Computed values

compound & space group & case & theory & remark & shortest F-Ir interatomic distance [Å] & shortest F-Al interatomic distance [Å] & off-center displacement of F from the vacancy at the nearest ideal Al site [Å] \\
\hline
AlIr & Pm$\bar{3}$m & bound F–vacancy pair, with the vacancy on the Al site,, F next to 8 Ir and 6 Al & DFT-r2SCAN & the real crystal is probably full of vacancies, unlike this ideal one & 2.67 & 2.93 & 0.00 \\